interstitial O near the interface of SiO2 on the polar faces of 4H-SiC, 2.2 Å into the 4H-SiC from interface 2, the C face, (000-1), of 4H-SiC against SiO2, bonded to 3 Si at charge +2, bonded to 1 C + 2 Si at charge -2 by DFT-r2SCAN (remark: one site in one model; involves a charge that breaks a bond of the interface's own; the same calculation in HSE06 missed its lab check) -> (0/-2) charge transition level above the VBM of 4H-SiC 2.46 eV